Calculated properties

r2SCAN+rVV10 predicts that C6H18CoHgN4Sb2Se5 (P-1) has a 2p-projected electron count per C site in the occupied bands of 2.8, an occupied C 2p band center relative to the valence band maximum of -6.55 eV, a 4p-projected electron count per Se site in the occupied bands of 4.7 and an occupied Se 4p band center relative to the valence band maximum of -2.04 eV.
DFT-r2SCAN gives AlRuCoNb (F-43m) a 4d-projected electron count per Nb site in the occupied bands of 4.2, a DOS-weighted average of E − E_F over occupied Nb 4d states of -3.27 eV, a 3d-projected electron count per Co site in the occupied bands of 7.8, a DOS-weighted average of E − E_F over occupied Co 3d states of -2.46 eV, a 4d-projected electron count per Ru site in the occupied bands of 7.4 and a DOS-weighted average of E − E_F over occupied Ru 4d states of -2.97 eV.